Simulation summary

intermetallic Ta2RuNi5 (space group Cmmm, No. 65) / PBEsol / density of states within about 0.4 eV of the Fermi level: 0.537 states/eV per atom / shear modulus (Hill average): 122.4 GPa / Young's modulus (Hill average): 316.3 GPa / highest zone-centre vibration of the computed cell: 278.3 cm⁻¹ / Poisson's ratio (Hill average): 0.292 / longitudinal speed of sound in a polycrystal: 5.722 km/s